DFT results

- W4V2CN (P-3m1), keeping the Ti4V2CN lattice: r2SCAN mean distance to the nearest neighbour 2.290 Å, mean distance from the W site to its 3 nearest neighbours 2.129 Å
- Ni2PtMn (P4/mmm), keeping the Ni2PtPd lattice: SCAN density of states within about 0.2 eV of the Fermi level 0.534 states/eV per atom, mean Fermi velocity 4.326 10⁵ m/s, spin polarisation near the Fermi level -24.14 %, largest spin moment on one atom 3.873 μB
- PbTe2 (I4/mcm), +6.75% shear strain between [110] and [001]: SevenNet-0 (machine-learned potential) energy relative to the unstrained cell 7.441 meV/atom, shear stress 1.026 GPa
- Ti2CSb (P6_3/mmc): SevenNet-0 (machine-learned potential) (remark: without LO-TO splitting) highest zone-center phonon frequency 459 cm⁻¹